PdBi3(2 1 1) surface (Im-3); DFT-r2SCAN; specific surface energy 0.54 J/m2